Computed values

(110) Co4 Fe5 Ni1 surface in P4/m, no. 83, 8.8 Å thick layer | PBEsol | γ_surf: 2.96 J m-2
(001) Br1 O4 Tl1 surface in Pnma, no. 62, 7.6 Å thick layer | MS0 | theoretical energy gap: 3.95 eV
Ni2 Si2 Ti1 in I4/mmm, no. 139, neutral Ni vacancy (V_Ni), 25-atom host supercell | r2SCAN | average outward displacement of the defect's nearest neighbors: -0.187 Å | largest atomic shift in the host crystal: 0.191 Å
ordered WSe1.5Te0.5 in P-6m2, no. 187, As substitutional on Se (As_Se) (site 3 of 3), on 1 of 18 sublattice sites | HSE06+D3(BJ) | theoretical HOMO-LUMO gap: 0.000 eV
Co2 Ir1 Ta1 V1 in Cmmm, no. 65 | r2SCAN | theoretical density: 13.85 g/cc | mean nearest-neighbour (NN) spacing: 2.396 Å | lattice parameter a: 9.321 Å | unit-cell parameter b: 9.583 Å | lattice constant c: 2.911 Å | mean nearest-neighbour (NN) distance of tantalum for a coordination number of 6: 2.514 Å
Mg5 Ni1 in P4/mmm, no. 123 | HISS | density of states N(E) averaged over approximately E_F ± 0.2 eV: 0.294 states/eV per atom
TaRu6Ga5 in Cmmm, (010) surface, 19.2 Å film | r2SCAN | γ_surf: 1.93 J m-2
(11-20) ordered Ba0.5Sr0.5F surface in R-3m, no. 166, 11.0 Å thick layer | HSE06 | density of states N(E) averaged over approximately E_F ± 0.2 eV: 0.218 states/eV per atom
MnFe2PdNi2 in P4/mmm, (110) surface, 3.7 Å film | HSE06 | net spin moment: 2.14 μB per atom
TiPdNiAu in I-4m2 | MS-B86bl | density of states N(E) averaged over approximately E_F ± 0.2 eV: 0.379 states/eV per atom | average Fermi velocity: 4.667 10⁵ m/s
Ga4AlN2P3 in R3m, (11-20) surface, 5.4 Å film | r2SCAN+SOC | electron affinity (EA): 4.38 eV
ordered Hf0.5Ti0.5Au5Zn4 in I4/mmm, no. 139 | r2SCAN | theoretical density: 13.98 g/cc | mean nearest-neighbour (NN) spacing: 2.745 Å | mean nearest-neighbour (NN) distance of hafnium for a coordination number of 14: 3.030 Å | mean nearest-neighbour (NN) distance of titanium for a coordination number of 14: 3.028 Å